- amorphous SiO₂ with 4.1 OH/nm², band of the O-H stretch of hydrogen-bonded OH bonded to Si (the higher in wavenumber of 2 such; one mode per cell) at the reacting site before the step O-H* + SiMe3(NMe2) → O-SiMe2(NMe2)* + CH4, supercell cross-section 1.5 nm²: GGA-PBEsol (remark: not checked against measurements; one small patch, and a learned potential made the glass; rough, from few k-points) absolute IR intensity A per cell (E ∥ surface, both directions summed) 650 km/mol
- Si(001)-(2×1):H surface, band of the bend of SiH bonded to Ge and two Si (2 modes per cell) at the reacting site after the step H* + H* → H2(g) (with one atom from each of two neighbouring top atoms that aren't dimerised (SiH-H and GeH-H); each site atom also has an outer H), supercell cross-section 2.4 nm²: r²SCAN+rVV10 (remark: not checked against measurements; this method's intensities are noisy on Si and Ge, and weak ones by twofold or more; the product may have lower forms) IR intensity per cell from the dynamic dipole normal to the surface 0.1 km/mol